DFT results

Within SCAN, Sc3In3GaN7 (space group R3m, #160) (under biaxial strain of +2.25% in the (0001) plane, other dimensions fixed) is found to have a mean electron effective mass of 0.32 m_e. Within revPBE+D3, Ga2SeS (space group P6_3mc, #186) is found to have a mean electron effective mass of 0.16 m_e. Ba2TiSnO6 (space group P4/mmm, #123) (+2.4% [001] uniaxial strain, lateral dimensions fixed) was studied in GGA-PBE, where its mean electron effective mass equals 0.28 m_e. MgSn5O6 (space group Cm, #8) (under uniaxial strain of +0.8% in the [010] direction) was studied in r²SCAN (remark: doubtful), where its mean electron effective mass equals 0.38 m_e. Within GGA-PBEsol, Mg4SnZnO6 (space group P2/m, #10) (at a pressure of 4 GPa) is found to have a mean electron effective mass of 0.51 m_e. Within GGA-PBE, Cd5Pb3Te8 (space group Cm, #8) (in the unit cell of Cd5Hg3Te8) is found to have a mean electron effective mass of 0.30 m_e. Within GGA-PBE, Ca2WMoO8 (space group C2, #5) (under biaxial strain of +1% in the (010) plane, other dimensions fixed) (remark: doubtful) is found to have a mean electron effective mass of 4.45 m_e. Mg4Ga2O7 (space group P6_3/mmc, #194) was studied in GGA-PBEsol, where its mean electron effective mass equals 0.29 m_e. MgHgW2O8 (space group P2, #3) was studied in GGA-PBE (remark: doubtful), where its mean electron effective mass equals 1.77 m_e. Within r²SCAN, GaAlB2N4 (space group Amm2, #38) (under uniaxial strain of +1% in the [100] direction) (remark: doubtful) is found to have a mean electron effective mass of 0.59 m_e. Na3BN2 (space group P2_1/c, #14) (under biaxial strain of +1.6% in the (100) plane, other dimensions fixed) was studied in revTPSS, where its mean electron effective mass equals 0.44 m_e. Ga5Al3Se8 (space group P3m1) was studied in PBE+D3(BJ), where its mean electron effective mass equals 0.49 m_e. WMoO6 (space group P2_1, #4) (under uniaxial strain of +2% in the [100] direction) was studied in GGA-PBEsol (remark: doubtful), where its mean electron effective mass equals 0.42 m_e. monoclinic HfO2 (space group P2_1/c, #14) was studied in LDA (VWN), where its mean electron effective mass equals 1.39 m_e. Within GGA-PBE, CsInCl4 (space group P4_2/nmc, #137) is found to have a mean electron effective mass of 0.61 m_e. Within GGA-PBE, Sn5S3Se2 (space group Imm2, #44) (remark: doubtful) is found to have a mean electron effective mass of 0.14 m_e. Within GGA-PBEsol, In2Al3As5 (space group C2, #5) ((001) plane strained biaxially by -0.5%) is found to have a mean electron effective mass of 0.07 m_e. InAlO3 (space group R3m, #160) (in the unit cell of GaAlO3) was studied in DFT-LDA, where its mean electron effective mass equals 0.18 m_e. Within r²SCAN+rVV10, 2H-WSe2 (space group P63/mmc) is found to have a mean electron effective mass of 0.50 m_e. Zn2STe (space group P3m1, #156) ([1-100]–[11-20] shear strain: +2.25%) was studied in DFT-LDA, where its mean electron effective mass equals 0.11 m_e. Within DFT-LDA, rock-salt BaO (space group Fm-3m, #225) (at a pressure of 4 GPa) is found to have a mean electron effective mass of 0.45 m_e. When BaO (phase not stated) at ambient pressure is measured, the electron mass is 0.59 m_e (600 K, Hall mobility). Within GGA-PBE, Ga3Al5As8 (space group P3m1, #156) ((11-20) plane strained biaxially by -2.4%) is found to have a mean electron effective mass of 0.13 m_e. Within vdW-DF-C09, PbCaSb4O12 (space group P-31m, #162) is found to have a mean electron effective mass of 0.38 m_e. A two-dimensional crystal of SnMgO2 (in-plane strain: +2%, biaxial) was studied in DFT-LDA (remark: doubtful: it relaxed to a cell whose proportions differ from the given one's by over 8%), where its mean electron effective mass equals 0.87 m_e.